Simulation summary

When TaNbO₅ (space group Pmn2₁) is calculated with DFT-LDA, the formation energy is -3.1 eV per atom.
We ran DFT-LDA on a sheet of Zr2Sn2SSe7 (space group Cm) (1 layer) (remark: doubtful: it includes the strain energy of another functional's geometry) and found that its formation energy is -0.8 eV per atom.
When TiH2 (Fm-3m) is measured, the formation enthalpy is -144 kJ/mol (cubic, 298 K). When δ-TiH₂ (space group Fm3̄m) is calculated with DFT (PBEsol) (remark: doubtful: it includes the strain energy of another functional's geometry), the formation energy is -0.6 eV per atom.
We ran PBE+D2 on In₃Ga₂AlP₆ (space group Pm) (remark: doubtful: it includes the strain energy of another functional's geometry) and found that its formation energy is -0.2 eV per atom.